{"compound": "B-Nb2O5", "space_group": "C2/c", "system": "interstitial Mo", "method": "DD-RSH-CAM", "distance from the Mo atom to its nearest neighbour, O (charge +6) [Å]": 1.74, "distance from the Mo atom to its nearest neighbour, O (charge +3) [Å]": 2.03, "distance from the Mo atom to its nearest neighbour, O (charge +1) [Å]": 2.04, "distance from the Mo atom to its nearest neighbour, O (charge 0) [Å]": 2.08}
{"compound": "monoclinic hafnium dioxide", "system": "Lu atom occupying a Hf lattice site neighboring a C atom occupying an O lattice site, charge +2, at a 3-fold site of O, C1 symmetry, local vibrational mode: the 2nd highest of 2, mainly a stretch of O-C", "method": "r²SCAN", "remark": "its lab check passed, but had no case like this", "harmonic wavenumber [cm-1]": 885, "harmonic wavenumber (¹³C in place of ¹²C at the defect's C) [cm-1]": 864, "harmonic wavenumber (¹⁸O in place of ¹⁶O at an O 1.43 Å from the defect's C) [cm-1]": 871}
{"compound": "Zn(C2H5)(hfac) adsorbed on the Rh(111) surface", "system": "hfac: hexafluoroacetylacetonate", "method": "r2SCAN+rVV10//rev-vdW-DF2", "remark": "the same calculation in rev-vdW-DF2 missed its lab check; the slab's lower magnetic state isn't used", "adsorption energy (negative if bound) [eV]": -3.38, "formation energy (against Zn(s), CH4(g), H2O(g), HF(g) and H2(g)) [eV]": 8.89}
{"compound": "TiN(001)/m-HfO2(010)/TiN(001) stack", "system": "O atom (bonded to 1 Hf at 1.93 Å, 1 Ti at 2.00 Å and 1 La at 2.18 Å; bonded to the added La; 1.9 Å into the monoclinic HfO2(010) from the electrode's outer plane) at La on Hf's site (2.8 Å into the monoclinic HfO2(010) from the electrode's outer plane) in a stack", "method": "PBEsol ΔSCF on r2SCAN geometries", "remark": "atoms' shifts narrowly missed their lab check; one small model of the interface; the stack has a lower, rebuilt form; the shift's zero is unsure by a few tenths of an eV", "core-level O 1s binding-energy shift (relative to the mean line 3 to 5.5 Å from the metal in the monoclinic HfO2(010) without the defect) [eV]": -0.93, "initial-state part of the O 1s shift (relative to the mean line 3 to 5.5 Å from the metal in the monoclinic HfO2(010) without the defect) [eV]": -0.71, "final-state (screening) part of the O 1s shift (relative to the mean line 3 to 5.5 Å from the metal in the monoclinic HfO2(010) without the defect) [eV]": -0.22}
{"compound": "GaN (P63mc) with Si on 2.08% of the Ga sites (9.2×10²⁰ cm⁻³)", "system": "periodic array of neutral dopants, at the undoped r2SCAN lattice, no spin-orbit coupling", "method": "TASK on r2SCAN geometries", "remark": "not checked against measurements", "Fermi level above the conduction band edge (undoped host with as many electrons in jellium) [eV]": 1.161}
{"compound": "Ti(CH3)Cl3(ads) + AlH2(ads) → Ti(CH3)Cl2(ads) + AlH2Cl(ads) on Al-terminated γ-TiAl(110)", "method": "RPBE//rev-vdW-DF2", "remark": "this method puts whole depositions too far uphill; a bond is so stretched that an adsorbate may be little more than its pieces; may include the slab's own magnetism", "reaction energy (each species adsorbed separately) [eV]": -0.11}
{"compound": "NbAs (niobium arsenide)", "space_group": "I41md", "system": "isolated [100] nanowire with a diameter of 0.44 nm, made, modeled as a periodic NbAs2 cell of 3 atoms", "method": "RPBE on rescaled r2SCAN geometries", "remark": "this method missed its lab check on elements' work functions", "work function [eV]": 4.19}
{"compound": "a C vacancy near the interface of SiO2 on 4H-SiC(11-20)", "system": "0.8 Å into the 4H-SiC from interface 2, at a site bonded to 1 O + 3 Si", "method": "TASK", "remark": "one site in one model; not converged with the cell's size; a charge may be bound only by the small cell; an unsure charge correction; the same calculation in HSE06 missed its lab check", "transition level above valence band of 4H-SiC (-3/-4) [eV]": 2.87}
{"compound": "hydroxylated ZrO2(-111) in the monoclinic phase, with 4.5 bridging OH/nm²", "system": "reaction C6H6N* + H2O → aniline + OH* at a full inhibitor layer of aniline (bound by aniline + OH* → C6H6N* + H2O; 2.3 per nm²), A = 1.33 nm², P = 10 Pa", "method": "transition-state theory on optB88-vdW//r2SCAN+rVV10", "remark": "r2SCAN+rVV10 missed its lab check on layers' densities and losses", "Arrhenius activation energy of the reaction from the adsorbed state (250 °C) [eV]": 0.32, "log10 of the rate constant of the reaction from the adsorbed state in s⁻¹ (250 °C)": 9.8, "log10 of the reverse rate constant in s⁻¹ (250 °C)": 8.5, "Arrhenius activation energy of desorption of the gaseous product (250 °C) [eV]": 1.18, "log10 of the rate constant of desorption of the gaseous product in s⁻¹ (250 °C)": 7.0, "log10 of the reaction probability per collision (250 °C)": -0.7}
{"compound": "CH3CCHCCH2 adsorbed on Sc/Si-terminated ScSi(010) (axes c < a < b)", "method": "rev-vdW-DF2", "net Bader charge on the adsorbate [e]": -2.93, "work function change on adsorption (one adsorbate per 1.16 nm²) [eV]": 0.03, "highest harmonic wavenumber of the adsorbate [cm-1]": 2945}
{"compound": "an isolated pair of neutral Ge and Sn atoms", "system": "lowest electronic state found, positive if the Sn end is positive", "method": "scalar-relativistic r2SCAN", "dipole moment (1.3 Å apart) [D]": 0.36, "dipole moment (1.4 Å apart) [D]": 0.44, "dipole moment (1.5 Å apart) [D]": 0.52, "dipole moment (1.6 Å apart) [D]": 0.59, "dipole moment (1.8 Å apart) [D]": 0.72, "dipole moment (2 Å apart) [D]": 0.58}
{"compound": "the transition state of the gas-phase reaction MoCl5 + Si(NH2)4 → Mo(NH2)Cl4 + SiCl(NH2)3", "system": "doublet path; second reactant: a molecular model of an amino group; surface modeled: silicon nitride", "method": "ωB97X-D3(BJ)", "Si-Cl distance (forming bond) [Å]": 2.21, "Si-Cl Mayer bond order (forming bond)": 0.72}
{"compound": "AlSb (aluminum antimonide)", "space_group": "F-43m", "system": "glide on (111) with slip vector 1/6[11-2], cut through the narrowly spaced double layer, i.e. the glide set", "method": "PBEsol on r2SCAN geometries", "remark": "not checked against measurements", "unstable stacking fault energy (relaxed only along the normal) [mJ/m²]": 1097, "fault energy after the whole slip (relaxed only along the normal) [mJ/m²]": 24.0}
{"compound": "Ru(CH2C(CH)CH2) adsorbed on Ru(0001) precovered with 11.8 O per nm²", "system": "slab cell with a surface area of 1.02 nm²", "method": "RPBE//rev-vdW-DF2", "remark": "the same calculation in rev-vdW-DF2 missed its lab check on clean surfaces; it binds differently on the clean surface", "change in adsorption energy from the clean surface (positive if weaker) [eV]": 2.20}
{"compound": "AlH(CH3)* → Al(CH3)* + H* on Al/Rh-terminated RhAl(110)", "method": "RPBE//rev-vdW-DF2", "remark": "a bond is so stretched that an adsorbate may be little more than its pieces", "activation barrier from the adsorbed reactant [eV]": 0.03}
{"compound": "the reaction SiH2OC(CH3)(CHC(CH3)(O))* → SiHOC(CH3)(CHC(CH3)(O))* + H* on Cu(111)", "method": "r2SCAN+rVV10//rev-vdW-DF2", "remark": "the same calculation in rev-vdW-DF2 missed its lab check", "activation barrier from the adsorbed reactant [eV]": 0.25}
{"compound": "Pca2₁ HfO2 with 3.12% Ca on cation sites, compensated by vacancies on 1.56% of O sites", "system": "on a (111) polar-phase template at -3% epitaxial strain, in its own energetically favored orientation, one Hf31CaO63 quasirandom configuration", "method": "GGA-PBEsol", "remark": "not checked against measurements", "energy relative to the polar Pca21 film [meV per formula unit]": -0.5}
{"compound": "O vacancy near the interface of a Hf0.5Zr0.5O2 and SiO2 bilayer on Si(001), Hf0.5Zr0.5O2 outermost", "system": "0.1 Å into the amorphous SiO2 from interface 2, the first interface of SiO2 with Hf0.5Zr0.5O2, total charge +1, reaction: H in the O vacancy → the vacancy + H on a nearby anion", "method": "r²SCAN", "remark": "one path at one site in one model; not checked against measurements", "forward barrier [eV]": 2.16}
{"compound": "wurtzite BeO", "space_group": "P63mc", "system": "Sb on Be's site", "method": "r2SCAN with HSE06 band edges", "highest stable charge [e]": 3, "lowest stable charge [e]": -5}
{"compound": "gaseous CH3OCO", "method": "ωB97M-V//ωB97X-D3(BJ)", "remark": "not checked against measurements", "adiabatic electron affinity [eV]": 1.37}
{"compound": "rutile SnO2", "space_group": "P42/mnm", "system": "interstitial Mg", "method": "DD-RSH-CAM", "distance from the Mg atom to its nearest neighbour, O (charge +2) [Å]": 1.87}
{"compound": "amorphous Si3N4 with 4.3 NH2 and 4.3 NH per nm²", "system": "reaction N-H* + HfCl4 → N-HfCl3* + HCl at a full inhibitor layer of hexafluoroacetylacetone (enol) (bound by Hhfac + NH2* → C5HO2F6* + NH3; 1.7 per nm²), less one molecule per cell,, 1.16 nm² cell", "method": "rev-vdW-DF2//r2SCAN+rVV10", "remark": "not checked against measurements; its edge-sharing tetrahedra may be unusually reactive; one patch of a glass that a learned potential made; the slab has a lower form", "reaction energy (from the separated reactants to the separated products) [eV]": -0.01}
{"compound": "clean amorphous InGaZnO4 surface", "system": "C atom (bonded to 3 H and C) of intact adsorbed EtSH, at a coverage of 0.86/nm²", "method": "HSE06 ΔSCF on r2SCAN+rVV10 geometries", "remark": "not checked against measurements; one small patch, and a learned potential made the glass; at best metastable, as a reacted form is lower", "core-level C 1s binding-energy shift (relative to C bonded to 3 H and C in gaseous EtSH) [eV]": -0.32}
{"compound": "non-crystalline In–Ga–Zn oxide with [In]:[Ga]:[Zn] = 5:1:6", "system": "O atom (neighbours Zn at 1.95 Å (which has 4 O), Zn at 2.03 Å (4 O), Zn at 2.08 Å (3 O), In at 2.21 Å (5 O); 2.55 Å from the defect) at interstitial H (charge -1; as H on metal; nearest metals Zn at 1.7 Å, Zn at 1.8 Å, Zn at 2.7 Å, Zn at 3.1 Å and Zn at 3.2 Å)", "method": "LAK on r2SCAN geometries", "remark": "such values missed their lab check; a learned potential made the glass; usually not the lowest form at this charge", "quadrupole coupling C_Q of ¹⁷O [MHz]": -2.10, "field-gradient asymmetry η": 0.25}